Q: What does r2SCAN with independent particles and HSE06's gap give for TaW12ReS28 (Pm)?
A: The polarization anisotropy of the absorption onset is 0.57 eV, the IPA optical dielectric constant is 10.78, the theoretical maximum solar cell efficiency for a film 500 nm thick is 11.3 % and the absorption coefficient at 589 nm is 0.13 per μm.

Task: estimate the r2SCAN+rVV10, with independent particles result for AgBi8Cu7O8Se2S6 (Pm) (gap: own, wavelength: 248, period: 100, width: 30, height: 150).
Answer: n (film, λ = 248 nm) 2.82 and optical constant k of the film at 248 nm 1.68

Q: What does vdW-DF3-opt2 give for TcTe2 (C2/m)?
A: The E_f is -0.2 eV per atom.

Task: estimate the DFT (r2SCAN) result for a BaPd2O3(001) slab (Cmmm).
Answer: E_surf 0.4 J m-2